{"compound": "Pb4SeTe3", "space_group": "P4/mmm", "method": "HSE06 hybrid DFT", "theoretical electronic band gap [eV]": 0.8}
{"compound": "GeMoTi", "space_group": "#25", "method": "DFT (PBEsol)", "lowest zone-centre optic mode frequency (negative when imaginary) [cm^-1]": 102.9}
{"compound": "AgInS₄Si", "space_group": "#82", "system": "at the lattice parameters of AgInSiSe₄", "method": "mBEEF", "theoretical electronic band gap [eV]": 2.0}
{"compound": "Ag2CdSiSSe3", "space_group": "Cm", "system": "+2% biaxial strain in the (001) plane", "method": "HSE06 hybrid DFT", "theoretical electronic band gap [eV]": 1.4}